DFT results

When SrZn₂InSi (#107) is calculated with WC, the density of states N(E) averaged over approximately EF ± 0.2 eV is 0.235 states/eV per atom.

When Ta₄Ru₃ (#191) is calculated with MS-PBEl, the density of states N(E) averaged over approximately EF ± 0.2 eV is 1.421 states/eV per atom.

When Au2TiAl (P4/mmm) is calculated with optB86b-vdW, the density of states N(E) averaged over approximately EF ± 0.2 eV is 0.656 states/eV per atom, the spin polarization near the Fermi level is -2.34 % and the largest single-site spin moment (m_max) is 0.572 Bohr magnetons.

When LaCoC2 (Amm2) is calculated with LDA, the density of states N(E) averaged over approximately EF ± 0.2 eV is 0.397 states/eV per atom and the mean carrier speed at the Fermi energy is 2.035 10⁵ m/s.

When Mg3Y2Hf (P4/mmm) is calculated with LDA, the density of states N(E) averaged over approximately EF ± 0.2 eV is 1.114 states/eV per atom.

We ran PBEsol on TaZr₂ (#139) and found that its density of states N(E) averaged over approximately EF ± 0.2 eV is 1.589 states/eV per atom, its direction-averaged ωp is 5.818 eV, its free-carrier plasma energy in the ab plane is 5.490 eV, its c-axis unscreened plasma energy is 6.425 eV, its product of resistivity and electron mean free path, averaged over directions is 6.528 10⁻¹⁶ Ω m² and its ab-plane ρ × λ is 7.269 10⁻¹⁶ Ω m².

When Ru₂RhNi (#10) is calculated with LDA (remark: doubtful: the average over energy may be far from the value at the Fermi level itself, and can even change the other way), the density of states N(E) averaged over approximately EF ± 0.2 eV is 1.300 states/eV per atom.

When Mn₆InGaC₂ (#225) ([001] axis strained uniaxially by -2%) is calculated with AM05, the density of states N(E) averaged over approximately EF ± 0.2 eV is 1.230 states/eV per atom, the spin polarization near the Fermi level is -28.01 % and the largest single-site spin moment (m_max) is 2.484 Bohr magnetons.

We ran r2SCAN+rVV10 on C54 TiSi2 (Fddd) and found that its density of states N(E) averaged over approximately EF ± 0.2 eV is 0.342 states/eV per atom.

We ran WC on MgCu₂Zn (#123) and found that its density of states N(E) averaged over approximately EF ± 0.2 eV is 0.264 states/eV per atom.

We ran HSE06 on Mg₄Pd₂GaAl (#187) and found that its density of states N(E) averaged over approximately EF ± 0.2 eV is 0.254 states/eV per atom.

When BaPtAu4 (Cmmm) (at 1 GPa) is calculated with r2SCAN, the density of states N(E) averaged over approximately EF ± 0.2 eV is 0.279 states/eV per atom.

We ran HSE06 on In₄GaAsBi₄ (#44) and found that its density of states N(E) averaged over approximately EF ± 0.2 eV is 0.035 states/eV per atom.

When HfZrNi₄ (#216) is calculated with r2SCAN, the density of states N(E) averaged over approximately EF ± 0.2 eV is 0.740 states/eV per atom.

We ran PBEsol on La2ZnSn (Pmm2) (remark: doubtful: two programs disagree under PBEsol) and found that its density of states N(E) averaged over approximately EF ± 0.2 eV is 0.642 states/eV per atom.

When CuZnGa (#189) is calculated with r2SCAN, the density of states N(E) averaged over approximately EF ± 0.2 eV is 0.204 states/eV per atom.

When AgPt₂Zn (#119) is calculated with r2SCAN, the density of states N(E) averaged over approximately EF ± 0.2 eV is 0.495 states/eV per atom, the mean carrier speed at the Fermi energy is 5.122 10⁵ m/s, the direction-averaged ωp is 5.390 eV, the free-carrier plasma energy in the ab plane is 4.903 eV, the c-axis unscreened plasma energy is 6.250 eV and the product of resistivity and electron mean free path, averaged over directions is 11.32 10⁻¹⁶ Ω m².

We ran r2SCAN+D3(BJ) on Sc2ZnAl (P4/mmm) (+2% biaxial strain in the (110) plane) and found that its density of states N(E) averaged over approximately EF ± 0.2 eV is 0.580 states/eV per atom, its mean carrier speed at the Fermi energy is 3.863 10⁵ m/s, its strain energy per atom is 9.120 meV per atom and its average in-plane normal stress (+ tensile, − compressive) is 3.728 GPa.

We ran PBEsol on Sr₂FeO₃ (#71) and found that its density of states N(E) averaged over approximately EF ± 0.2 eV is 0.505 states/eV per atom, its spin polarization near the Fermi level is -81.00 % and its largest single-site spin moment (m_max) is 2.300 Bohr magnetons. When Sr2FeO3 (phase not stated) is measured, the ordered moment is 3.1 μB (for Fe).

When Ga₃AsSb₂ (#156) is calculated with optPBE-vdW, the density of states N(E) averaged over approximately EF ± 0.2 eV is 0.049 states/eV per atom.

We ran AM05 on C54 NbSi₂ (#70) and found that its density of states N(E) averaged over approximately EF ± 0.2 eV is 0.333 states/eV per atom.

When TaMo3N4 (P-3m1) is calculated with r2SCAN+SOC, the density of states N(E) averaged over approximately EF ± 0.2 eV is 0.347 states/eV per atom.

When MnNi₂ (#227) is calculated with WC (remark: not the ground state), the density of states N(E) averaged over approximately EF ± 0.2 eV is 0.961 states/eV per atom, the spin polarization near the Fermi level is -54.89 % and the largest single-site spin moment (m_max) is 3.712 Bohr magnetons.

We ran r2SCAN+rVV10 on Pt₃Ag (#187) and found that its density of states N(E) averaged over approximately EF ± 0.2 eV is 0.999 states/eV per atom and its mean carrier speed at the Fermi energy is 4.660 10⁵ m/s.

When CoNi₃ (#139) is calculated with r2SCAN, the density of states N(E) averaged over approximately EF ± 0.2 eV is 1.148 states/eV per atom, the mean carrier speed at the Fermi energy is 2.841 10⁵ m/s, the spin polarization near the Fermi level is -76.05 % and the largest single-site spin moment (m_max) is 1.957 Bohr magnetons. Measurements on CoNi3 (Fm-3m) find an ordered moment of 1.9 μB (for Co, neutron diffraction).

We ran HSE06 on FeB₂ (#194) and found that its density of states N(E) averaged over approximately EF ± 0.2 eV is 0.166 states/eV per atom.

When Ir₃Ni (#166) is calculated with HSE03, the density of states N(E) averaged over approximately EF ± 0.2 eV is 0.647 states/eV per atom, the spin polarization near the Fermi level is -5.77 % and the largest single-site spin moment (m_max) is 1.125 Bohr magnetons.

We ran PBEsol on LaIrNi (Imma) and found that its density of states N(E) averaged over approximately EF ± 0.2 eV is 0.678 states/eV per atom, its arithmetic mean of the Voigt and Reuss shear moduli is 48.99 GPa, its VRH-averaged elastic modulus E is 133.0 GPa, its direction-averaged ωp is 3.486 eV, its product of resistivity and electron mean free path, averaged over directions is 14.35 10⁻¹⁶ Ω m² and its VRH Poisson's ratio is 0.358.

We ran r2SCAN+rVV10 on FeIr₄ (#166) and found that its density of states N(E) averaged over approximately EF ± 0.2 eV is 0.887 states/eV per atom, its spin polarization near the Fermi level is -12.60 % and its largest single-site spin moment (m_max) is 3.043 Bohr magnetons.

We ran LDA on LaCuAl₂Ga (#107) (under biaxial strain of +3% in the (001) plane, other dimensions fixed) and found that its density of states N(E) averaged over approximately EF ± 0.2 eV is 0.286 states/eV per atom, its strain energy per atom is 19.82 meV per atom and its average in-plane normal stress (+ tensile, − compressive) is 5.422 GPa.

We ran MVS on Au₃Mn₂ (#139) (remark: not the ground state) and found that its density of states N(E) averaged over approximately EF ± 0.2 eV is 0.313 states/eV per atom, its spin polarization near the Fermi level is -15.29 % and its largest single-site spin moment (m_max) is 4.119 Bohr magnetons.

We ran TASK on AlTe (#225) and found that its density of states N(E) averaged over approximately EF ± 0.2 eV is 0.399 states/eV per atom and its mean carrier speed at the Fermi energy is 10.59 10⁵ m/s.